Simulation summary

Ca2Ni2O5 (Pbam) by r2SCAN+U -> site magnetic moment (max.) 1.11 μB, saturation magnetic polarisation J_s 0.23 T, unsigned degree of spin polarisation at E_F 96 %, energy gain of the FM state over the most stable alternative spin configuration 15 meV per magnetic atom
Ba3CrFe4O12 (C2) by r2SCAN+U -> site magnetic moment (max.) 3.65 μB, saturation magnetic polarisation J_s 0.00 T, energy gain of the FM state over the most stable alternative spin configuration -318 meV per magnetic atom
V3Re3FeSi (R3m) by r²SCAN -> site magnetic moment (max.) 0.77 μB, saturation magnetic polarisation J_s 0.00 T, unsigned degree of spin polarisation at E_F 0.0 %, energy gain of the FM state over the most stable alternative spin configuration -2.3 meV per magnetic atom
CrO5V (P4/n) by r2SCAN+U+rVV10 -> site magnetic moment (max.) 0.78 μB, saturation magnetic polarisation J_s 0.00 T, energy gain of the FM state over the most stable alternative spin configuration -6 meV per magnetic atom
CuFe2S4Tl (Cm) by r²SCAN -> site magnetic moment (max.) 3.35 μB, saturation magnetic polarisation J_s 0.00 T, energy gain of the FM state over the most stable alternative spin configuration -432 meV per magnetic atom
CuMgO2 (P4/mmm) by r2SCAN+rVV10 -> site magnetic moment (max.) 0.47 μB, saturation magnetic polarisation J_s 0.00 T, energy gain of the FM state over the most stable alternative spin configuration -51 meV per magnetic atom
CsCrI3 (C2/c) by GGA-PBE -> site magnetic moment (max.) 3.59 μB, saturation magnetic polarisation J_s 0.00 T, energy gain of the FM state over the most stable alternative spin configuration -17 meV per magnetic atom [experiment: CsCrI3 (β, Pbcn): ordered moment 3.16 μB (for Cr, 1.2 K, neutron diffraction)]
FNi2O4P (P-1) by r2SCAN+U -> site magnetic moment (max.) 1.72 μB, saturation magnetic polarisation J_s 0.00 T, energy gain of the FM state over the most stable alternative spin configuration -5 meV per magnetic atom
alpha-CrF4 (P42/mnm) by r²SCAN -> site magnetic moment (max.) 1.52 μB, saturation magnetic polarisation J_s 0.00 T, energy gain of the FM state over the most stable alternative spin configuration -17 meV per magnetic atom
C2CrSm (Amm2) by r²SCAN (remark: 4f moments left out) -> site magnetic moment (max.) 2.13 μB, saturation magnetic polarisation J_s 0.00 T, unsigned degree of spin polarisation at E_F 0.0 %, energy gain of the FM state over the most stable alternative spin configuration -81.1 meV per magnetic atom
Li2BeCo2F8 (I212121) by r2SCAN+U -> site magnetic moment (max.) 2.63 μB, saturation magnetic polarisation J_s 0.47 T, energy gain of the FM state over the most stable alternative spin configuration 1 meV per magnetic atom
B4FeTa (Cmmm) by r²SCAN -> site magnetic moment (max.) 0.72 μB, saturation magnetic polarisation J_s 0.18 T, unsigned degree of spin polarisation at E_F 26 %, energy gain of the FM state over the most stable alternative spin configuration 6 meV per magnetic atom
BaYCuMnO5 (P4/nmm) by r²SCAN -> site magnetic moment (max.) 2.82 μB, saturation magnetic polarisation J_s 0.31 T, unsigned degree of spin polarisation at E_F 100 %, energy gain of the FM state over the most stable alternative spin configuration 45 meV per magnetic atom
EuAu2In (Fm-3m) by GGA-PBE -> site magnetic moment (max.) 6.67 μB, saturation magnetic polarisation J_s 0.00 T, unsigned degree of spin polarisation at E_F 0.0 %, energy gain of the FM state over the most stable alternative spin configuration -11 meV per magnetic atom
O6PaTiU (Pc) by GGA-PBE -> site magnetic moment (max.) 1.71 μB, saturation magnetic polarisation J_s 0.31 T, unsigned degree of spin polarisation at E_F 100 %, energy gain of the FM state over the most stable alternative spin configuration 19 meV per magnetic atom
LiRh (P-6m2) by r2SCAN+rVV10 (remark: the magnetic order is undecided) -> site magnetic moment (max.) 0.36 μB, saturation magnetic polarisation J_s 0.00 T, unsigned degree of spin polarisation at E_F 0.0 %, energy gain of the FM state over the most stable alternative spin configuration -2.7 meV per magnetic atom